Calculated properties

DFT (r2SCAN) gives a (010)-oriented surface of Mn3Mg2O7 (P-1) an ionization potential of 5.05 eV.
r²SCAN+rVV10 gives the (110) surface of MgCdTe2 (I-42d) an ionization potential of 5.85 eV.
DFT (r2SCAN) predicts that the (20-1) surface of Ag4In3Sb(SeO4)8 (C2/m) has an ionization potential of 6.01 eV.
DFT (r2SCAN) gives the (0001) surface of CaNiPd3O8 (R-3m) an ionization potential of 3.31 eV.
r²SCAN+U predicts that a (0001)-oriented surface of ilmenite-type magnesium metagermanate (R-3) has an ionization potential of 5.84 eV.
DFT (r2SCAN) predicts that a (10-1)-oriented surface of Bi2W3O16Te2 (C2/c) has an ionization potential of 6.91 eV.
r²SCAN+rVV10 predicts that a (11-20)-oriented surface of Ga4CdSb4Te (R3m) has an ionization potential of 4.86 eV.
r²SCAN+rVV10 predicts that a (110)-oriented surface of monoclinic lithium metavanadate has an ionization potential of 8.63 eV.
DFT (r2SCAN) predicts that a (100)-oriented surface of rock-salt thulium nitride (remark: 4f levels left out) has an ionization potential of 3.41 eV.
DFT (r2SCAN) predicts that the (110) surface of Mg4TeO7 (F-43m) has an ionization potential of 3.58 eV.
r²SCAN+rVV10 predicts that a (001)-oriented surface of HfGe2F8 (C2/m) has an ionization potential of 7.36 eV.
DFT (r2SCAN) predicts that a (001)-oriented surface of GeSeS (P21/c) has an ionization potential of 6.34 eV.
DFT (r2SCAN) predicts that a (-111)-oriented surface of Bi2Na4O5 (P-1) has an ionization potential of 4.59 eV.
r²SCAN+rVV10 predicts that a (010)-oriented surface of CaMgO2 (calcium magnesium oxide) (Pmmn) has an ionization potential of 4.61 eV.
DFT (r2SCAN) gives a (100)-oriented surface of sulvanite copper niobium sulfide (P-43m) an ionization potential of 4.81 eV.
r²SCAN+rVV10 gives a (116)-oriented surface of AlIn2Sb3 (I-4m2) an ionization potential of 4.88 eV.
DFT (r2SCAN) predicts that a (100)-oriented surface of NbBO4 (I-4) has an ionization potential of 8.71 eV.
r²SCAN+rVV10 gives a (0001)-oriented surface of β-magnesium dichloride an ionization potential of 8.46 eV.
DFT (r2SCAN) gives a (102)-oriented surface of Be3ZnTe4 (I-42m) an ionization potential of 5.52 eV.
r²SCAN+D4 predicts that a (0001)-oriented surface of rhombohedral arsenic tritelluride has an ionization potential of 4.97 eV.
r²SCAN+rVV10 predicts that a (100)-oriented surface of AlI3Cl6 (C2/c) has an ionization potential of 6.86 eV.
DFT (r2SCAN) gives a (100)-oriented surface of Be2CdSe3 (Fdd2) an ionization potential of 6.14 eV.
r²SCAN+rVV10 gives the (001) surface of PtCr2O8 (C2/m) (no spin) an ionization potential of 8.06 eV.
DFT (r2SCAN) predicts that a (121)-oriented surface of orthorhombic perovskite lutetium cobaltite (no spin) has an ionization potential of 5.68 eV.
DFT (r2SCAN) gives the (010) surface of CuAlSeS (Cc) an ionization potential of 5.56 eV.
DFT (r2SCAN) predicts that a (110)-oriented surface of Mg3SrO4 (Pm-3m) has an ionization potential of 4.13 eV.
DFT (r2SCAN) predicts that a (010)-oriented surface of mullite-type Al5O9B has an ionization potential of 7.48 eV.
DFT (r2SCAN) gives a (11-20)-oriented surface of TbMnO3 (terbium manganite) (P63cm) (remark: 4f levels left out) an ionization potential of 4.95 eV.
DFT (r2SCAN) predicts that a (100)-oriented surface of SnNa2Se3 (P21/c) has an ionization potential of 4.87 eV.
DFT (r2SCAN) predicts that a (100)-oriented surface of Ti4Tl2O9 (C2/m) has an ionization potential of 5.78 eV.
r²SCAN+rVV10 predicts that the (0001) surface of Pd3P2S8 (P-3m1) has an ionization potential of 6.65 eV.
DFT (r2SCAN) gives a (11-20)-oriented surface of V3Ga2O8 (P63mc) an ionization potential of 4.76 eV.